When As1 Hg1 P1 Sr2 (Cmc2_1, #36) is calculated with PBEsol+D3 (remark: doubtful: it includes the strain energy of another functional's geometry), the energy of formation is -0.9 eV per atom.
When Mo5 Ti3 (Cmmm, #65) is calculated with MACE-MPA-0 (machine-learned potential), the energy of formation is -0.1 eV per atom.
When Au4 B1 (R-3m, #166) is calculated with SCAN (remark: doubtful: it includes the strain energy of another functional's geometry), the energy of formation is 0.2 eV per atom.
We ran r2SCAN on Al1 Ge1 Pt1 Sc1 (Cmcm, #63) (remark: doubtful: it relaxed to a cell whose proportions differ from the given one's by over 8%) and found that its energy of formation is -0.9 eV per atom.
We ran LDA on F2 I2 Ir1 (Cmmm, #65) (remark: doubtful: it includes the strain energy of another functional's geometry) and found that its energy of formation is -1.2 eV per atom.
We ran MS2 on Al1 Rh1 Sr2 (R3m, #160) (remark: doubtful: it includes the strain energy of another functional's geometry) and found that its energy of formation is -0.4 eV per atom.
We ran HSE06 on Au2 Cu1 Sb1 (P4/mmm, #123) (remark: doubtful: it includes the strain energy of another functional's geometry) and found that its energy of formation is 0.1 eV per atom.
When Ag6 Co5 Cu1 (Cmmm, #65) is calculated with PBEsol, the energy of formation is 0.4 eV per atom.
When Pd6 S1 Te5 (R32, #155) is calculated with LDA, the energy of formation is -0.4 eV per atom.
When Au2 Ga1 Mg2 (Fdd2, #43) is calculated with rev-vdW-DF2 (remark: doubtful: it includes the strain energy of another functional's geometry), the energy of formation is -0.4 eV per atom.
We ran mBEEF on Pb4ZnSe3Te2 (R-3m) (remark: doubtful: it includes the strain energy of another functional's geometry) and found that its energy of formation is -0.4 eV per atom.
When P6 Ti5 (Cmmm, #65) is calculated with r2SCAN, the energy of formation is -0.9 eV per atom.